MgCrO4 [Cmcm] by DFT (r2SCAN) => bulk modulus 73 GPa
V6CO2 [P-31m] by DFT (PBEsol) => bulk modulus 257 GPa
V6WSn [Pm-3] by DFT (PBEsol) => bulk modulus 198 GPa
Ag3CuAl2 [P3m1] by hybrid DFT (HSE06) => bulk modulus 92 GPa
Y2CuAl [Fm-3m] by HISS => bulk modulus 68 GPa
EuAl2GaSi [I4mm] by hybrid DFT (HSE06) => bulk modulus 63 GPa
Pt3GeSe4Te4 [Cm] by r2SCAN+rVV10 => bulk modulus 42 GPa
MnNi7 [Fm-3m] by hybrid DFT (HSE06) => bulk modulus 157 GPa
BaCaNb2B8 [Immm] by DFT (PBEsol) => bulk modulus 175 GPa
LuSc3C2F4 [Cm] by rVV10 => bulk modulus 60 GPa
B2NP [P3m1] by DFT (PBEsol) => bulk modulus 221 GPa
Sc2RuNi [Fm-3m] by WC => bulk modulus 140 GPa
Sc2YAlN4 [P3m1] by SevenNet-l3i5 (machine-learned potential) => bulk modulus 120 GPa
Cd2Si [Fm-3m] by DFT-LDA => bulk modulus 69 GPa
Hf2PtSi2 [Immm] by hybrid DFT (HSE06) => bulk modulus 185 GPa
CoNi3Cu2In2 [Fmmm] by PET-OMat-S (machine-learned potential) => bulk modulus 144 GPa
Hf4CN3 [I4/mmm] by PET-OMat-S (machine-learned potential) => bulk modulus 250 GPa
Sr2AsPS6 [R3] by r2SCAN+D3(BJ) => bulk modulus 24 GPa
Mo2IrRu5Al4 [I4/mmm] by DFT (PBEsol) => bulk modulus 252 GPa
W3VC4 [Pmm2] by DFT (PBEsol) => bulk modulus 376 GPa
Pt3Te2Se4 [Cm] by rVV10 => bulk modulus 56 GPa
Sn3AsO4F3 [R3] by SevenNet-l3i5 (machine-learned potential) => bulk modulus 8 GPa
TiSi2C3 [P3m1] by PET-OMat-S (machine-learned potential) => bulk modulus 184 GPa
Sc3InAl2N6 [P-3m1] by DFT (PBEsol) => bulk modulus 219 GPa
Ga3AsSb2 [P3m1] by DFT (PBEsol) => bulk modulus 56 GPa
MoGeSi [Cmmm] by DFT (PBEsol) => bulk modulus 199 GPa
MgZnAl [I4mm] by HSE12s => bulk modulus 60 GPa
HfTiNbZn [P4mm] by SevenNet-l3i5 (machine-learned potential) => bulk modulus 118 GPa
Sr3InO [Pm-3m] by AM05 => bulk modulus 41 GPa
AuAlS2 [Pccm] by optB88-vdW => bulk modulus 28 GPa
Cu2InAlO4 [P2/m] by DFT (PBEsol) => bulk modulus 155 GPa
Cd4SSe2Te [P4mm] by DFT (r2SCAN) => bulk modulus 54 GPa